SevenNet-l3i5 (machine-learned potential) predicts that hexagonal LaPd2Al (P63/mmc, No. 194) has a bulk modulus of 91 GPa.
PET-OMat-S (machine-learned potential) gives SrAg2GeS4 (I222) a bulk modulus of 39 GPa.
HSE06 predicts that BaRu2C2 (I4/mmm) has a bulk modulus of 115 GPa.
N12 predicts that cubic Pt7Au (Fm-3m, No. 225) has a bulk modulus of 248 GPa.
PET-OMat-S (machine-learned potential) gives GaAl3N3Sb (Amm2) a bulk modulus of 101 GPa.
SOGGA gives orthorhombic BAl3P3Sb (Amm2, No. 38) a bulk modulus of 89 GPa.
MACE-MPA-0 (machine-learned potential) predicts that rhombohedral ordered Ga0.6Al0.4P0.8Sb0.2 (R3m, No. 160) has a bulk modulus of 76 GPa.
HISS predicts that orthorhombic YTeF (Cmcm, No. 63) has a bulk modulus of 49 GPa.
vdW-DF2 gives tetragonal LuIn2Al (P4/mmm, No. 123) a bulk modulus of 43 GPa.
GGA-PBEsol gives tetragonal RuNiZn2 (P4/mmm, No. 123) a bulk modulus of 191 GPa.
GGA-PBEsol gives tetragonal CuMn2InS4 (I-42m, No. 121) a bulk modulus of 68 GPa.
Stillinger-Weber (force field) gives monoclinic ordered Zn0.75Cd0.25S0.25Se0.25Te0.5 (Cm, No. 8) a bulk modulus of 69 GPa.
HSE06 predicts that tetragonal Pd2CoAu (P4/mmm, No. 123) has a bulk modulus of 130 GPa.
PET-OMAD-S (machine-learned potential) gives tetragonal ordered Hg0.5Cd0.25Zn0.25Te (I-4, No. 82) a bulk modulus of 42 GPa.
PET-OMat-S (machine-learned potential) gives orthorhombic HfTi2Si6 (C222, No. 21) a bulk modulus of 135 GPa.
SOGGA gives Mg3GeO (Pm-3m) a bulk modulus of 83 GPa.
SevenNet-l3i5 (machine-learned potential) predicts that RbAg2YCl6 (R-3) has a bulk modulus of 13 GPa.
optB88-vdW predicts that CaRhN (P4/mmm) has a bulk modulus of 111 GPa.
HSE06 predicts that rhombohedral AuScO2 (R-3m, No. 166) has a bulk modulus of 148 GPa.
PET-OMAD-S (machine-learned potential) predicts that orthorhombic ZrV3C2N2 (Pmmm, No. 47) has a bulk modulus of 275 GPa.
GGA-PBEsol gives ZrPtSi (Pnma) a bulk modulus of 200 GPa.
GGA-PBEsol gives trigonal ZrCo2P2 (P-3m1, No. 164) a bulk modulus of 192 GPa.
GGA-PBEsol predicts that orthorhombic YNiB2 (Amm2, No. 38) has a bulk modulus of 138 GPa.
HSE06+D3(BJ) gives SnMoS3Te (P3m1) a bulk modulus of 46 GPa.